Computed values

GaIn2PAs2 (Imm2, #44)
functional: DFT (LDA)
enthalpy of formation: -0.25 eV per atom

VTa3C4 (Pmmm, #47)
functional: DFT (LDA)
enthalpy of formation: -0.67 eV per atom

SnRuSr2O6 (I4/m, #87)
functional: DFT (PBE)
enthalpy of formation: -1.94 eV per atom

Pd3PbSe4 (Pmmm, #47)
functional: MACE-MPA-0 (machine-learned potential)
enthalpy of formation: -0.27 eV per atom

NiAgCuIn (Pmmm)
functional: LAK
remark: doubtful: it includes the strain energy of another functional's geometry
enthalpy of formation: 0.15 eV per atom

CsGeI2Br (Fmmm, #69)
functional: DFT (PBE)
enthalpy of formation: -0.98 eV per atom

TiReS3Se (P3m1)
functional: PBE+D3(BJ)
enthalpy of formation: -0.80 eV per atom

ordered In0.5Ga0.5Se (I222, #23)
functional: DFT (r2SCAN)
remark: doubtful: it includes the strain energy of another functional's geometry
enthalpy of formation: -0.51 eV per atom